Compound	Symmetry	System	Method	Remark	Substitution energy E_sub [eV]
Ge2Zr3	No. 127	Hf_Zr defect (4-fold site), on 1 of 18 sublattice sites	HSE06	-	0.17
MgZnSn	Cmc21	Ga substituting for Zn, 1 in 8	HSE06	-	0.21
Ga3AlP2As2	Amm2	Si substituting for As, 1 in 8	r2SCAN	-	1.94
NTeTi3	No. 63	W_Ti defect (site 2 of 2), on 1 of 18 sublattice sites	PET-MAD-S 1.6 (machine-learned potential)	-	2.33
dimagnesium silicate (Mg2SiO4)	No. 227	Zr_Mg defect, on 1 of 8 sublattice sites	PBEsol	-	2.68
Sb2Se2Te	No. 160	Cl_Te defect, on 1 of 7 sublattice sites	r²SCAN+D3(BJ)	-	-0.25
CoCu5Y6	No. 12	Li_Cu defect (site 2 of 3), on 1 of 10 sublattice sites	PBEsol	-	0.57
pyrochlore indium digermanate	-	Y_In defect, on 1 of 8 sublattice sites	mBEEF	doubtful: it includes the strain energy of another functional's geometry	-5.85
ZrSi2	C2/c	Pb substituting for Si (next to 4 Si and 4 Zr), 1 in 20	PET-MAD-S 1.6 (machine-learned potential)	-	1.45
L12 Pd3V	-	Pb_V defect, on 1 of 8 sublattice sites	PBEsol	not the ground state	-0.03
O6Pb3Sn	No. 148	Bi_Sn defect, on 1 of 4 sublattice sites	r²SCAN+rVV10	-	2.72
CuGeSr	No. 129	Ni_Cu defect, on 1 of 8 sublattice sites	SevenNet-l3i5 (machine-learned potential)	-	-0.35